First-principles data

YNb2Co9 (R-3m)
functional: r2SCAN
N_4d(EF) of Y in states/(eV·Y atom): 0.56
N_4d(EF) of Nb in states/(eV·Nb atom): 1.09
N_3d(EF) of Co in states/(eV·Co atom): 1.10

Sm2YIn3Te6 (C2/m)
functional: r2SCAN+rVV10
volume: 33.8 Å3/atom

TiVMn2As4 (P2/m)
functional: r2SCAN
modulus of the vanadium nuclear quadrupole coupling e²Qq/h: 3.62 MHz
highest-frequency V NQR line: 0.702 MHz

Mg8In2Bi (C2/m)
functional: r2SCAN
color coordinate L*: 92
CIE a*: 0.00
colour coordinate b*: 0.00
CIELAB chroma: 0.00